Ba5Ag2Sn (Fmmm), neutral Ag interstitial, 32-atom cell, from the pure elements by HSE06 (remark: doubtful: it includes the strain energy of another functional's geometry) => formation enthalpy 0.5 eV
CaPd4In2 (I4/mcm) by HSE06 => mean density of states in a window of roughly ±0.4 eV centred on EF 0.350 states/eV per atom
SrZn (Pnma) by r2SCAN+rVV10 => mean density of states in a window of roughly ±0.4 eV centred on EF 0.815 states/eV per atom
RuPt2Al4 (R-3m) by PBEsol => mean density of states in a window of roughly ±0.2 eV centred on EF 0.267 states/eV per atom, Hill shear modulus 89.62 GPa, modulus of elasticity (Hill average) 230.1 GPa, single-crystal elastic constant C11 307.0 GPa, single-crystal elastic constant C12 118.4 GPa, single-crystal elastic constant C13 111.3 GPa
Ta5WC6 (C2/m), (110) surface, 8.9 Å film by HSE06 => calculated energy band gap 0.0 eV
Ti2WMn3 (P4/mmm), neutral W_Mn center (8-fold site), 24-atom supercell, referenced to the pure elements by SOGGA (remark: doubtful: it includes the strain energy of another functional's geometry) => formation enthalpy 1.1 eV
SrHN (001) (Cmcm), 16.3 Å thick film by LDA => electron affinity 1.8 eV
Na2AcSbTe4 (P2/m) by HSE06 => calculated maximum gap around the Fermi energy 1.255 eV, calculated ε(lowest unoccupied) − ε(highest occupied) 1.255 eV